| formula | space group | system | method | remark | result |
|---|---|---|---|---|---|
| an O vacancy in a stack of monoclinic HfO2(010) between W(110) electrodes with 5.6 more O per nm² | - | 3.9 Å from the electrode's outer plane at interface 1, in the monoclinic HfO2, at a site bonded to 3 Hf, 9.4×10¹³ per cm² | HSE | one site in one model; includes a wider rearrangement of the stack; not checked against measurements | E^f at E_F of the metal electrode, vs. O₂ molecules 5.59 eV; O scavenging energy with the electrode interior taking up this site's O interstitially (negative = energy gain) 6.15 eV; O transfer energy from this site to the nearer interface (negative = favourable) 1.81 eV |
| gaseous WCl4(SH) | - | name: tetrachloro(sulfanyl)tungsten | ωB97M-V//ωB97X-D3(BJ) | not checked against measurements | EA_ad 3.40 eV |
| wurtzite-type Al₀.₆₇Sc₀.₃₃N(0001) capacitor with Ti-terminated TiN(111) electrodes at zero bias | - | 8 cation planes thick, ordered alloy with zigzag chains of the rarer cation, rock-salt TiN strained to fit the film, abrupt single-domain model, with 2/3 N added for each outermost cation at its top interface, polarized toward the top interface | PBEsol on r²SCAN+rVV10 geometries | not checked against measurements; the electrode is strained by up to 5.6% | top-interface n-type SBH change from its stoichiometric value -0.04 eV |
| hexagonal 4H polymorph of CaHfO₃ | - | vanishing stress tensor | GGA-PBEsol | not checked against measurements; the 4H hexagonal cell's phonons weren't tested | energy relative to perovskite 528.0 meV per formula unit |
| Al at the Σ11 (113)[1-10] symmetric tilt grain boundary in fcc Ir | - | one solute atom per 0.86 nm² | GGA-PBEsol | the same calculation in r2SCAN missed its lab check | min E_seg vs. substitutional solute in bulk Ir (E_seg < 0: segregation favored) -0.23 eV |
| Si₃N₄ | - | Si primary knock-on atom (PKA), β-Si₃N₄ form, 0 K, 182-atom system, knock-on of an atom with 4 bonded N neighbours, aimed 55° away from one and about 3° away from [1̄010], initial line of flight missing the N site 3.2 Å ahead by 0.9 Å | r²SCAN molecular dynamics | - | peak displacement of the struck atom (35.7 eV recoil) 2.56 angstrom; peak displacement of the struck atom (42.8 eV recoil) 2.80 angstrom; peak displacement of the struck atom (51.4 eV recoil) 3.28 angstrom; peak displacement of the struck atom (61.6 eV recoil) 4.24 angstrom; peak displacement of the struck atom (67.5 eV recoil) 4.66 angstrom; peak displacement of the struck atom (74 eV recoil) 5.61 angstrom |
| gas-phase reaction MoH2Cp2 → MoCp2 + H2 | - | - | rev-vdW-DF2//PBE0-D3(BJ) | not checked against measurements | enthalpy of reaction at 298 K 136.0 kJ mol⁻¹ |
| N-doped amorphous In-Zn-O (one N_O, In:Zn = 5:1) | - | O site with O–In bonds of 2.06, 2.13 and 2.24 Å before defect formation, ε_F at the CBM, μ = ½E(N₂) and ½E(O₂) | DD-PBE0 | a learned potential made the glass; not checked against measurements, and a related check on crystals missed; a single hole may be bound too weakly; one site in one model | E^f (q = 0) 4.41 eV |
| AlN | - | Al-site vacancy (VAl), charge -2, spin 1/2, about Cs symmetry, nucleus: N with 3 Al at 1.79 to 1.80 Å, 3.48 Å from the atom with the most spin, mean of 2 alike | r²SCAN on HSE06 geometries | - | C_Q(¹⁴N) -0.40 MHz; ∫(ρ↑ − ρ↓) dV over the atom's Voronoi cell 0.052 electrons |
| reaction Rh(acac)(cod)* → Rh(cyclo[CH2CH2CHCHCH2CHCHCH])(acac)* + H* on Rh(111) precovered with 0.6 acac per nm² | - | 1.57 nm² cell, acac: acetylacetonate, cod: 1,5-cyclooctadiene | harmonic transition-state theory on r²SCAN+rVV10//rev-vdW-DF2 | the same calculation in rev-vdW-DF2 missed its lab check on clean surfaces' barriers; the slab's lower magnetic state isn't used; may be too fast, as any rise to the separated fragments isn't counted | log10(k_f/s⁻¹) at 200 °C 6.6; log10(k_f/s⁻¹) at 300 °C 7.8; log10(k_f/s⁻¹) at 400 °C 8.6; log10 of the reactive sticking coefficient at 300 °C, neglecting site blocking by the layer 0.0 |
| the reaction H2* → 2 H* on Si/Ti-terminated C54-TiSi2(131) (axes a < b < c) | - | - | rev-vdW-DF2 | this method missed its lab check | energy barrier for the surface reaction from the adsorbed initial state 0.43 eV; saddle-point energy with respect to the gaseous reactant 0.05 eV |
| NiSi₂ | Fm3̄m | brittle cleavage parallel to the (110) crystallographic plane, C1 (fluorite) structure, split between adjacent atomic planes spaced 1.90 Å, Ni and Si in the top layer of each half | r²SCAN | - | broken-bond density 39.0 per nm²; P-wave modulus perpendicular to the plane 275 GPa |